{"formula": "H interstitial in amorphous In-La-O (In:La = 5:1)", "case": "charge -1, as a hydroxyl whose O is bonded to In at 2.17 Å, La at 2.38 Å, La at 3.08 Å, with the next O 1.71 Å from H", "xc": "r²SCAN", "remark": "a learned potential made the glass; this method's wavenumbers just missed their lab check", "harmonic O-H stretching frequency [1/cm]": 3273, "d_O-H [angstrom]": 0.985, "net Bader charge of H [e]": 0.60}
{"formula": "amorphous indium magnesium zinc oxide (In:Mg:Zn = 3:1:2 in atomic ratio) with interstitial hydrogen", "case": "charge -1, as a hydroxyl whose O is bonded to Zn at 2.01 Å, Zn at 2.05 Å, In at 2.26 Å, with the next O 2.3 Å from H", "xc": "r²SCAN", "remark": "a learned potential made the glass; this method's wavenumbers just missed their lab check", "harmonic O-H stretching frequency [1/cm]": 3624, "d_O-H [angstrom]": 0.972, "net Bader charge of H [e]": 0.57}
{"formula": "H interstitial in amorphous Sn-Zn-O (Sn:Zn = 2:1)", "case": "charge -1, as a hydroxyl whose O is bonded to Zn at 1.98 Å, Sn at 2.05 Å, with the next O 1.77 Å from H", "xc": "r²SCAN", "remark": "a learned potential made the glass; this method's wavenumbers just missed their lab check", "harmonic O-H stretching frequency [1/cm]": 3191, "d_O-H [angstrom]": 0.994, "net Bader charge of H [e]": 0.63}
{"formula": "H interstitial in amorphous In-Si-O (In:Si = 14:1)", "case": "charge -1, as a hydroxyl whose O is bonded to In at 2.19 Å, In at 2.23 Å, In at 2.31 Å, with the next O 1.97 Å from H", "xc": "r²SCAN", "remark": "a learned potential made the glass; this method's wavenumbers just missed their lab check", "harmonic O-H stretching frequency [1/cm]": 3470, "d_O-H [angstrom]": 0.979, "net Bader charge of H [e]": 0.57}
{"formula": "amorphous indium hafnium zinc oxide (In:Hf:Zn = 3:1:2 in atomic ratio) with interstitial hydrogen", "case": "charge +1, as a hydroxyl whose O is bonded to In at 2.10 Å, Zn at 2.12 Å, Hf at 2.31 Å, with the next O 1.56 Å from H", "xc": "r²SCAN", "remark": "a learned potential made the glass; this method's wavenumbers just missed their lab check", "harmonic O-H stretching frequency [1/cm]": 2784, "d_O-H [angstrom]": 1.009, "net Bader charge of H [e]": 0.62}